{"compound": "compacted SiO2 glass", "system": "reaction Si-O + NH3 → Si-NH2 + H-O of one molecule with one Si-O bond, 3-bond average, typical sites", "method": "r2SCAN+rVV10", "remark": "barely checked against measurements; the glass is a bond-switching model; probably about 0.2 eV too low, to judge by coupled cluster on molecules; at some sites the attacked bond doesn't fully break; at some sites a higher saddle may lie on the way", "transition-state energy (relative to the free gas and the empty glass) [eV]": 2.35}
{"compound": "the gas-phase ligand exchange Ti(N(CH3)2)3Cp + AlCl3 → Ti(N(CH3)2)2CpCl + Al(N(CH3)2)Cl2", "method": "PW6B95-D3(BJ)//ωB97X-D3(BJ)", "remark": "not checked against measurements", "reaction enthalpy at 298 K [kJ/mol]": -57.5}
{"compound": "bare diamond(100) with symmetric dimers (2×1)", "system": "etch step CF4(g) → CF3 (on 1 C) + F (on 1 C) (CF4 breaking its C-F bond), lateral cell size: 1.01 nm²", "method": "HSE06-D3(BJ)//r2SCAN+rVV10", "remark": "not checked against measurements; r2SCAN+rVV10's magnetism here may be an artefact", "adsorption energy before reaction (negative if bound) [eV]": -0.14, "reaction energy (from the separated reactants to the product) [eV]": -2.09}
{"compound": "cubic ordered In0.25Al0.75As", "space_group": "P-43m", "system": "substitutional calcium on the indium site, chemically ordered alloy", "method": "DFT-r2SCAN", "Bader charge of the Ca atom (defect charge -1) [e]": 1.41}
{"compound": "SiH3(NEt2) adsorbed on bare monoclinic ZrO2(-111)", "system": "molecular adsorption, coverage 0.75 nm⁻²", "method": "rev-vdW-DF2//r2SCAN+rVV10", "remark": "not checked against measurements", "adsorption energy (negative if bound) [eV]": -1.38}
{"compound": "the reaction TaF* → Ta* + F* on Si-terminated TaSi2(10-12) precovered with 3.9 Cl per nm²", "system": "1.53 nm² cell", "method": "rev-vdW-DF2", "Ta-F distance in the transition state (breaking bond) [Å]": 2.78, "magnitude of the transition state's imaginary frequency (rigid slab) [cm-1]": 60, "net Bader charge on the adsorbate in the transition state [e]": -0.18, "zero-point correction to the forward barrier [eV]": -0.01}
{"compound": "wurtzite ZnO doped with Hf (4.17% of cation sites), charge-compensated by cation vacancies (4.17% of cation sites)", "system": "zero pressure, single Zn44Hf2O48 SQS realization, uniform (no nucleation or domain walls) switching through the layered hexagonal structure", "method": "DFT-r2SCAN", "remark": "the same calculation in r2SCAN+rVV10 missed its lab check; real films switch at far lower fields", "intrinsic coercive field from the path's steepest slope (forward) [MV/cm]": 12.6, "intrinsic coercive field from the path's steepest slope (backward) [MV/cm]": 12.3}
{"compound": "In-Ga-Zn oxide (amorphous, 1:3:2 metal atomic ratio)", "system": "O atom (of a hydroxyl; neighbours Ga at 1.91 Å (which has 4 O), Zn at 2.02 Å (4 O), In at 2.53 Å (5 O); H at 0.975 Å; 0.98 Å from the defect) at interstitial H (charge +1; as a hydroxyl; nearest metals Ga at 2.4 Å, Zn at 2.5 Å, Ga at 2.9 Å, In at 3.0 Å and In at 3.0 Å), convolved with a 1 eV broadening function, energies calibrated on the observed peak of ZnO", "method": "r2SCAN with a full core hole", "remark": "not checked against measurements; a learned potential made the glass", "peak cross-section of the O K-edge absorption (the only peak) [Mb]": 1.62}